DFT results

(CH3)2NNH2 adsorbed on Mo(110) precovered with 1.1 PhMe per nm², 1.75 nm² cell | rev-vdW-DF2 | shortest N–Mo bond length between adsorbate and surface: 2.30 Å | d_C–N of the adsorbed species: 1.48 Å | N-N bond length of the adsorbed species: 1.48 Å